DFT results

AlCl3 adsorption complex on clean Re(0001), molecularly adsorbed at 0.95 per nm²
functional: vdW-DF2
length of the shortest adsorbate-to-surface Al-Re bond: 2.80 Å